| formula | symmetry | system | theory | remark | result |
|---|---|---|---|---|---|
| w-aluminium nitride | - | yttrium–vacancy complex (Y$_{Al}$–v$_{Al}$), charge -2, spin 1/2, about Cs symmetry, nucleus: N with 3 Al at 1.81 to 2.06 Å and 1 Y at 2.17 Å, 2.91 Å from the atom with the most spin | r2SCAN on HSE06 geometries | in a test radical the isotropic part was over 25% off the all-electron value | ¹⁴N isotropic hyperfine coupling constant 7.87 MHz; nitrogen-14 anisotropic hyperfine parameter (A∥ − a)/2 2.98 MHz |
| wurtzite GaN | P63mc | Li on Ga's site next to O on N's site, charge +1, spin 1, about C1 symmetry, nucleus: N with 3 Ga at 1.95 Å and 1 Li at 2.31 Å, with the most spin, mean of 2 alike | PBEsol on HSE06 geometries | - | ¹⁴N isotropic hyperfine coupling constant 6.70 MHz; nitrogen-14 anisotropic hyperfine parameter (A∥ − a)/2 9.97 MHz; ¹⁴N quadrupole coupling constant e²qQ/h 1.42 MHz; Voronoi spin population of the atom 0.461 electrons |
| h-boron nitride | - | oxygen–vacancy complex (O$_{N}$–v$_{B}$), at the measured lattice, charge 0, spin 1, about C2v symmetry, nucleus: N with 3 B at 1.44 to 1.46 Å, 2.37 Å from the atom with the most spin, mean of 2 alike | r2SCAN on HSE06 geometries | in a test radical the isotropic part was over 25% off the all-electron value | ¹⁴N isotropic hyperfine coupling constant 7.78 MHz; nitrogen-14 anisotropic hyperfine parameter (A∥ − a)/2 1.54 MHz |